First-principles data

compound & space group & system & method & average nearest-neighbor outward relaxation at the defect site [angstrom] & largest displacement magnitude among host-lattice atoms [angstrom] \\
\hline
CrCo3Si4 & R3, #146 & neutral point defect Vac_Si (next to 6 Co, 1 Cr and 6 Si), 32-atom cell & GGA-PBEsol & -0.026 & 0.101 \\
InGaCdO4 & R3m, #160 & neutral point defect Vac_O (next to 3 Ga), 28-atom cell & GGA-PBEsol & -0.035 & 0.135 \\
GaAlPSb & R3m, #160 & neutral point defect Vac_P, 28-atom cell & GGA-PBE & -0.529 & 2.059 \\
Au4In7Sb & Amm2 & neutral In vacancy (site 2 of 5), 24-atom cell & GGA-PBEsol & -0.055 & 0.139 \\
V2Mo8Ge3Si3 & C2, #5 & neutral point defect Ge_Si (next to 2 Ge and 8 Mo), 32-atom cell & r²SCAN & 0.028 & 0.032 \\
Mo4S5SeTe2 & P3m1, #156 & neutral point defect Mo_Te (site 1 of 2), 36-atom cell & rev-vdW-DF2 & -0.160 & 0.356 \\
ScInN2 & C2/m & neutral Sc vacancy (site 1 of 2), 24-atom cell & GGA-PBE & 0.158 & 0.187 \\
LuScSbBi & R3m & neutral Lu vacancy, 28-atom cell & GGA-PBE & -0.064 & 0.105 \\
Cr3Si-type Nb3Sb & - & neutral point defect Vac_Sb, 32-atom cell & r²SCAN & -0.020 & 0.023 \\
ordered Hf0.6Zr0.4N & R-3m, #166 & neutral point defect Vac_N (site 1 of 3), 30-atom cell & r²SCAN & 0.041 & 0.051 \\
ordered Ge0.9375Si0.0625 & P3m1, #156 & neutral point defect Vac_Ge (site 6 of 15), 48-atom cell & GGA-PBE & -0.328 & 0.351 \\
Cd6ZnS7 & R3 & neutral S vacancy (site 1 of 3), 28-atom cell & GGA-PBEsol & -0.246 & 0.583 \\